Simulation summary

Q: What does r²SCAN+rVV10 give for PbS (I4/mmm)?
A: The ab-plane effective electron mass is 1.4 m0 and the electron effective mass along c is 0.11 m0.
When PbS (Fm-3m) is measured, the electron mass is 0.16 m_e (300 K, n-type, 1-17e17 cm-3, apparent Faraday mass assuming spherical energy surfaces, Faraday rotation). When PbS (halite, Fm-3m) is measured, the electron mass is 0.16 m_e (density-of-states).

Q: What does r2SCAN give for NaHg6In (Cmmm)?
A: The absorption cross section per particle volume (C_abs/V) for a small sphere immersed in water, 400 to 700 nm is 13 μm²/μm³ and the absorption cross section per particle volume (C_abs/V) for a small sphere immersed in water, 700 to 1350 nm is 5.2 μm²/μm³.

Q: What does r2SCAN give for tetragonal RbBa₂AcF₈ (I4̄m2, #119)?
A: The electron effective mass m* is 0.55 m0.

Q: What does r²SCAN+rVV10 give for the 121Sb Mössbauer spectrum of trigonal GaGeSb (P3̄m1, #164)?
A: The chemical isomer shift of antimony with respect to InSb is 0.63 mm/s, the quadrupole coupling eQV_zz at the Sb site is -8.24 mm/s, the Vzz at the Sb nucleus is 18.8 ×10²¹ V/m² and the electric field gradient asymmetry η at the antimony nucleus is 0.00.

Q: What does r²SCAN+U give for monoclinic Ba₃U₂PuO₉ (C2/m, #12)?
A: The energy above the ground-state hull is 52 meV/atom and the density is 8.08 g/cm3.

Q: What does r2SCAN give for rhombohedral Cr₂AlC (R3m, #160)?
A: The R(450 nm) is 44 %, the R(550 nm) is 47 %, the R(633 nm) is 48 % and the R(650 nm) is 49 %.

Q: What does r2SCAN give for tetragonal MnAu₁₂In₃ (P4/mmm, #123)?
A: The electronic density of states N(EF) with SO coupling is 0.31 per eV per atom.

Task: estimate the r2SCAN result for Ag2Zn3Al2 (C2/m).
Answer: Vzz at the Ag nucleus -4.11 ×10²¹ V/m², electric field gradient asymmetry η at the silver nucleus 0.07, Vzz at the Al nucleus -1.17 ×10²¹ V/m², electric field gradient asymmetry η at the aluminum nucleus 0.59, size of the Al NMR quadrupolar coupling CQ 4.14 MHz and highest nuclear quadrupole resonance frequency of aluminum 1.17 MHz

Task: estimate the r2SCAN result for tetragonal YMg₂Pd₂ (I4/mmm, #139).
Answer: Y 4d partial density of states at the Fermi level per eV per Y atom 0.79 and Pd 4d partial density of states at the Fermi level per eV per Pd atom 0.12

Q: What does r2SCAN give for tetragonal MnGaGe (I4/mmm, #139)?
A: The number of 3d electrons per manganese atom in filled states is 5.8, the occupied Mn 3d band centre relative to EF is -2.63 eV, the number of 4s electrons per gallium atom in filled states is 1.2, the occupied Ga 4s band centre relative to EF is -6.84 eV, the number of 4p electrons per gallium atom in filled states is 2.1 and the occupied Ga 4p band centre relative to EF is -4.36 eV.

Task: estimate the r2SCAN result for monoclinic Pb₂YTaO₆ (C2/m, #12).
Answer: energy separation ΔE to the next valence band 0.79 eV

Q: What does r2SCAN give for orthorhombic Pd₈InBi₂ (Immm, #71)?
A: The shear modulus μ is 37.6 GPa, the E is 103 GPa, the Poisson's ratio ν is 0.37, the density is 11.8 g/cm3, the bulk modulus (K) is 136 GPa and the universal elastic anisotropy index is 0.76.